{"formula": "Pt5Ag4", "sg": "I4/mmm", "xc": "r2SCAN meta-GGA", "density of states N(E) averaged over approximately EF ± 0.4 eV [states/eV per atom]": 0.666, "frequency of the highest optical mode at Γ in the computed cell [cm^-1]": 179.4}
{"formula": "Cs2AuAs", "sg": "#63", "xc": "r2SCAN meta-GGA", "V/N [Å³ per atom]": 37}
{"formula": "Co7Ag", "sg": "#225", "xc": "HSE06 hybrid DFT", "density of states N(E) averaged over approximately EF ± 0.2 eV [states/eV per atom]": 0.309, "degree of spin polarisation around EF [%]": -22.89, "maximum local spin moment [μB]": 2.186}
{"formula": "ordered Nb0.5Ta0.5Al3", "sg": "#12", "xc": "DFT-LDA", "density of states N(E) averaged over approximately EF ± 0.2 eV [states/eV per atom]": 0.164}